Simulation summary

1. Sn₂Ga₃Ba₃SbO₁₄ (space group P321): r2SCAN net spin moment 0.00 μ_B/atom
2. Ru3Si4 (space group I4122): r2SCAN net spin moment 0.00 μ_B/atom
3. Mg₃YSrLiN₄ (space group P2₁/m): r2SCAN net spin moment 0.00 μ_B/atom
4. Ti₄In₂O₉ (space group P-1): r²SCAN+rVV10 net spin moment 0.00 μ_B/atom
5. Be₂Pt₃La (space group Cmmm): r2SCAN net spin moment 0.00 μ_B/atom
6. Ga₁₆Hg₅Ge₃As₂₄ (space group Pmm2): r2SCAN net spin moment 0.00 μ_B/atom
7. Fe₂₄TeS₄₇ (space group Pm): r2SCAN net spin moment 0.00 μ_B/atom
8. PdLaAsO (space group P4/nmm): r2SCAN net spin moment 0.00 μ_B/atom
9. Tc₅Si₃ (space group I4/mcm): r2SCAN net spin moment 0.00 μ_B/atom
10. TcAu₇HgSb₇F₄₈ (space group P-1): r²SCAN+rVV10 (remark: the magnetic order is undecided) net spin moment 0.05 μ_B/atom
11. β-strontium orthosilicate: r²SCAN+rVV10 net spin moment 0.00 μ_B/atom
12. FeNi3Ge4 (space group Pm): r2SCAN net spin moment 0.00 μ_B/atom
13. Re₃Mo₃TlTe₆Se₂ (space group R3): r²SCAN+rVV10 net spin moment 0.00 μ_B/atom
14. Rh4SnBi4Sb3 (space group P1): r²SCAN+rVV10 net spin moment 0.00 μ_B/atom
15. Zr₂InN₂ (space group P4/nmm): HSEsol net spin moment 0.00 μ_B/atom
16. NbCa₂O₄F (space group Pnma): HSE06 net spin moment 0.00 μ_B/atom